Computed values

According to r²SCAN+rVV10, a BN(0001) (P63/mmc)/MoSe2(0001) (P63/mmc) stack has a work of separation (WoS) of 0.352 J/m2, a minimum distance across the interface d_min of 3.47 Å and a potential step due to the interface dipole of -0.220 eV.
At the r²SCAN+rVV10 level, a Ti(0001) (P63/mmc)/4H SiC(10-10) stack (remark: this method failed a lab check: work of separation) shows a work of separation (WoS) of 4.69 J/m2.
At the r²SCAN+rVV10 level, P63/mmc Re(0001) on Fddd TiSi2(001) shows a work of separation (WoS) of 5.25 J/m2, a minimum distance across the interface d_min of 2.55 Å and a work function of Re minus that of TiSi2 of 1.47 eV.
At the r²SCAN+rVV10 level, Pm-3m TbZn(110) on F-43m BP(110) (remark: this method failed a lab check: work of separation) shows a work of separation (WoS) of 2.60 J/m2.